First-principles data

When C diffusion along the Σ = 5 symmetrical [001] tilt boundary on the (210) plane in body-centred cubic W is calculated with DFT-PBEsol (remark: the same calculation in r2SCAN missed its lab check; may depend on the cell's width), the activation energy including any defect formation (along [001]) is 1.13 eV, the activation energy in the easiest direction minus the bulk's is -0.43 eV and the activation energy in the easiest direction minus the bulk's, plus the segregation energy is -3.19 eV. We ran r²SCAN+rVV10//rev-vdW-DF2 on TaF5 adsorbed on Si-terminated TaSi2(10-12) precovered with 7.9 Cl per nm² (cell cross-section 1.53 nm^2) (remark: the same calculation in rev-vdW-DF2 missed its lab check on clean surfaces; the surface itself rearranges; the layer rearranges into a lower form than its reference; may include a further rebuilding of the surface) and found that its adsorption energy (negative if bound) is -0.59 eV. When HCHO* dissociation to HCO* + H* on I/Mo(110) with 6.2 I atoms/nm² (cell cross-section 1.12 nm^2) is calculated with RPBE//rev-vdW-DF2, the activation barrier from the adsorbed reactant is 0.37 eV, the reverse activation barrier from the separately adsorbed products is 0.87 eV and the energy of the transition state less that on the clean surface, both relative to the gas is 1.20 eV. We ran rev-vdW-DF2 on an ordered monolayer of the carboxylic acid C12H22O2 (R-COOH → RCOO* + H*, R = undec-10-enyl, H* on a surface anion) on unmodified ZrO2(-111) in the monoclinic phase (molecular coverage 4.51 nm⁻², 2 per periodic cell) (remark: this kind of calculation missed its lab check; such changes were mostly too negative) and found that its change in work function on coating (the step in the vacuum level, with no band bending) is -1.02 eV. When the adsorbed product of the step Ti(NMe2)4 → Ti(NMe2)3* + NMe2* on clean (111) surface of nickel (coverage = 1.20/nm2) is calculated with r²SCAN on r²SCAN+rVV10 geometries (remark: the product may have lower forms), the work function with the adsorbate is 3.24 eV. When a free-standing β-Ga2O3 (010) slab (C2/m phase) with 10 cation layers (-2% biaxially strained bare slab, indexed to a 12.2 × 3.0 × 5.8 Å cell) is calculated with LDA on r²SCAN+rVV10 geometries (remark: not checked against measurements), the surface energy (mean of both faces, relative to the equally strained crystal) is 1.6 J/m2 and the energy relative to the bulk β (C2/m) phase without strain is 341.5 meV per cation. We ran PBEsol on HSE06 geometries on Sn on Ga's site next to a vacancy of Ga in zinc-blende GaAs (F-43m) (charge -1, spin 1/2, about C1 symmetry, nucleus: As with 4 Ga at 2.45 to 2.48 Å, 4.07 Å from the atom with the most spin, the lower in isotropic coupling's size of 2 such) (remark: probably depends on the cell's size; sensitive to the k-mesh) and found that its net spin on the atom (in its Voronoi cell) is 0.033 electrons. When Al(CH3)3* → Al(CH3)2* + CH3* on CH2CHCH2-precovered (2.9 nm⁻²) Al/Ir-terminated IrAl(110) (cell cross-section 1.02 nm^2) is calculated with harmonic transition-state theory on rev-vdW-DF2 (remark: this method missed its lab check on clean surfaces' barriers; a bond is so stretched that an adsorbate may be little more than its pieces; an adsorbed state may be short-lived; it may split as it lands; no saddle, as the path falls straight to the products), the log10 of the forward rate constant in s⁻¹ (200 °C) is 11.6, the log10 of the forward rate constant in s⁻¹ (300 °C) is 11.8 and the log10 of the forward rate constant in s⁻¹ (400 °C) is 11.9. We ran DFT-HSE06 on F on O's site next to Hf on Al's site in alpha-Al2O3 (R-3c) (charge -1, spin 1/2, about C1 symmetry, nucleus: O with 4 Al at 1.86 to 1.98 Å, 3.28 Å from the atom with the most spin) and found that its isotropic ¹⁷O hyperfine coupling a is -9.82 MHz, its axial ¹⁷O hyperfine coupling b (A∥ = a + 2b) is -1.53 MHz, its quadrupole coupling eQVzz/h of ¹⁷O is 2.45 MHz, its field-gradient asymmetry η is 0.50, its net spin on the atom (in its Voronoi cell) is 0.015 electrons and its net s spin on the atom (in its PAW sphere) is 0.001 electrons. When the complex formed by a fluorine interstitial defect and molybdenum substituting for indium in cubic indium(III) oxide (charge +1, spin 1/2, on the In site with 6 O at a mean 2.19 Å, about C1 symmetry, nucleus: In with 6 O at 2.13 to 2.22 Å, 3.42 Å from the atom with the most spin) is calculated with PBEsol on HSE06 geometries, the quadrupole coupling eQVzz/h of ¹¹⁵In is 184 MHz and the net spin on the atom (in its Voronoi cell) is 0.010 electrons. When the complex formed by niobium substituting for hafnium and carbon substituting for oxygen in m-hafnia (charge 0, spin 1/2, on the O site with 4 Hf at a mean 2.20 Å, about C1 symmetry, nucleus: O with 3 Hf at 2.12 to 2.26 Å and 1 Nb at 2.30 Å, 2.61 Å from the atom with the most spin) is calculated with r²SCAN on HSE06 geometries (remark: this charge is never the stable one), the quadrupole coupling eQVzz/h of ¹⁷O is -1.46 MHz and the net spin on the atom (in its Voronoi cell) is 0.031 electrons. We ran ωB97M-V//r²SCAN+rVV10 with a CCSD(T) cluster correction on the reaction O-H* + O-TiI3* → (O)2TiI2* + HI (later ligand exchange; following O-H* + TiI4 → O-TiI3* + HI; the grafted Ti is bonded to one O and one OH of the surface) on a-SiO2 surface, OH coverage 4.1 nm⁻² (periodic surface cell, 1.45 nm²) (remark: r2SCAN+rVV10 missed its lab check on barriers; one patch of a glass that a learned potential made) and found that its activation barrier is 0.60 eV and its reverse barrier (from the adsorbed products) is 0.46 eV. When the gas-phase dissociation VH(NHMe)3⁺ → V(NHMe)3⁺ + H is calculated with ωB97M-V//ωB97X-D3(BJ) (remark: not checked against measurements; unsure, as CCSD(T) disagrees), the dissociation energy at 0 K is 2.17 eV. We ran HSE06 on r²SCAN geometries on a Zn atom (neighbours O at 1.92, 1.92, 2.03 and 2.23 Å; nearest metal In at 3.08 Å; 2.61 Å from the defect) at an O vacancy (charge +2; the missing O was bonded to 1 In, 1 Ga and 2 Zn; nearest metals In at 2.2 Å, Zn at 2.3 Å, Ga at 2.5 Å, Zn at 2.6 Å and In at 3.6 Å) in In-Ga-Zn oxide (amorphous, 3:2:1 metal atomic ratio) (remark: such values missed their lab check; a learned potential made the glass; includes a lasting rearrangement of the glass) and found that its quadrupole coupling C_Q of ⁶⁷Zn is 43.3 MHz and its field-gradient asymmetry η is 0.77. When a surface O atom (bonded to 2 Ta, and to Al of the adsorbate; 2.5 Å below the adsorbate-free surface's top heavy atom) beside the adsorbed product of the step O-H* + O-AlEt2* → (O)2AlEt* + C2H6 (earlier: AlEt3 monomer binds at O-H and loses Et as C2H6) on a-Ta2O5 with OH coverage of 4.7 nm⁻² (coverage = 0.79/nm2) is calculated with PBEsol ΔSCF on r²SCAN+rVV10 geometries (remark: its lab check passed, but had no case like this; one small patch, and a learned potential made the glass; the surface is metastable, as it has a lower form; the product may have lower forms), the core-level O 1s binding energy (from the vacuum level of the adsorbate-free surface, calibrated to one measured line) is 536.04 eV and the core-level O 1s binding-energy shift (relative to the substrate's own line) is 0.70 eV. When a shorted metal-ferroelectric-metal structure of Pca2_1 ZrO2(111) with Ru(0001) as top and bottom electrodes (6 cation planes thick, hcp Ru strained to fit the film, abrupt single-domain model, polarization counted from cubic fluorite, with 1 O added for each outermost cation at its top interface, at the top electrode) is calculated with RPBE on r²SCAN+rVV10 geometries (remark: the same calculation in r2SCAN+rVV10 missed its lab check; includes any change in the interface's bonding), the change in the electron barrier on polarization switching (pointing away from the electrode minus toward it) is 0.27 eV. When a Zn atom (bonded to 4 O and 1 H; to 4 O without the defect; 2.01 Å from the defect) at an O vacancy holding one H (charge -1; as H on metal; the missing O was bonded to 1 Ga and 3 Zn; nearest metals Zn at 1.6 Å, Zn at 1.8 Å, Ga at 1.9 Å, Zn at 2.0 Å and In at 3.4 Å) in amorphous InGaZnO4 (a-InGaZnO4) is calculated with DFT-r2SCAN (remark: not checked against measurements; a learned potential made the glass; metals trap two of the electrons, and in HSE06 such forms are almost never as stable as charge +1; without the cell's charged background, about 0.2 eV higher per unit of positive charge; with the core hole its sign may differ), the initial-state Zn 1s binding-energy shift (relative to its element's mean in the defect-free film) is 0.38 eV and the initial-state Zn 1s binding-energy shift (relative to the same atom without the defect) is -0.05 eV. We ran PBEsol ΔSCF on r²SCAN+rVV10 geometries on a Ti atom (bonded to 4 Cl, and to Co of the surface) of intact adsorbed TiCl4 on clean (0001) surface of cobalt (coverage = 1.19/nm2) (remark: not checked against measurements; about the mean of a spin-split line; less sure for a transition metal in a compound) and found that its core-level Ti 2p3/2 binding-energy shift (relative to Ti bonded to 4 Cl in gaseous TiCl4, after adding the adsorbate-free surface's work function) is -5.02 eV. We ran PBEsol ΔSCF on HSE06 geometries on an O atom (bonded to 1 C at 1.46 Å and 1 Si at 1.66 Å with an angle of 108°; 6.2 Å from the defect's centre; 1.0 Å into the amorphous SiO2 from the interface) at interstitial H (charge +1; 1.3 Å into the amorphous SiO2 from the interface) in a stack of SiO2 layer on the 4H-SiC(1-100) surface (remark: atoms' shifts narrowly missed their lab check; one small model of the interface) and found that its core-level O 1s binding-energy shift (relative to the same atom without the defect) is 0.28 eV, its initial-state part of the O 1s shift (relative to the same atom without the defect) is 0.29 eV and its final-state (screening) part of the O 1s shift (relative to the same atom without the defect) is -0.01 eV. When the (110) surface of PbSe (Fm-3m) (17.5 Å slab, relaxed in the 1×1 cell, cut between atomic planes 2.18 Å apart, with Pb and Se outermost on both sides, for the Se atom 1.94 Å below the outermost atom) is calculated with DFT-r2SCAN, the outward displacement from the bulk site is 0.14 Å, the lateral displacement from the bulk site is 0.06 Å, the Bader charge is -0.91 e and the shortest Se-Pb distance is 2.9 Å. When an O atom (bonded to 3 In and 1 Ga; 3.59 Å from the defect) at an O vacancy (charge +2; the missing O was bonded to 4 In; nearest metals In at 2.1 Å, In at 2.2 Å, In at 2.5 Å, In at 2.7 Å and In at 3.0 Å) in In-Ga-Zn oxide (amorphous, 10:1:1 metal atomic ratio) is calculated with DFT-r2SCAN (remark: not checked against measurements; a learned potential made the glass; includes a lasting rearrangement of the glass; without the cell's charged background, about 0.2 eV higher per unit of positive charge; with the core hole its sign may differ), the initial-state O 1s binding-energy shift (relative to its element's mean in the defect-free film) is 0.01 eV and the initial-state O 1s binding-energy shift (relative to the same atom without the defect) is -0.25 eV. We ran rev-vdW-DF2 on an ordered monolayer of the thiol C7H8S (R-SH → RS* + H*, R = benzyl, H* on a surface anion) on clean TiO2 anatase (101) (molecular coverage 3.45 nm⁻², 2 per periodic cell) (remark: not checked against measurements; protons moved, so the layer isn't quite the equation's product) and found that its reaction energy per molecule (from the uncoated surface and the gas, negative if favourable) is -1.15 eV and its reaction energy per area (from the uncoated surface and the gas, negative if favourable) is -4.0 eV/nm². When P diffusion toward the bulk at the Si-terminated (111) surface of C54 TiSi2 (axes a < b < c, 1.5 P atoms/nm², from its most stable site up to 2.15 Å deep to that 2.15 to 4.3 Å deep) is calculated with BEEF-vdW on rescaled rev-vdW-DF2 geometries (remark: not checked against measurements; the clean surface is partly reconstructed; a host atom moved far off its site; metastable, as a structure with a displaced host atom lies over 1 eV lower; the saddle leads to a state with a displaced host atom; not the effective barrier, as the route passes a lower minimum that would trap the atom), the energy of the saddle point relative to the starting site (without zero-point energy) is 1.14 eV. We ran r²SCAN+rVV10 on t-phase ZrO2 (space group P42/nmc) with 6.25 cation% Sr and 6.25 cation% W (σ = 0, single SQS configuration, Zr28Sr2W2O64) and found that its density is 6.230 g/cm³ and its effective polar phonon frequency is 227 cm-1.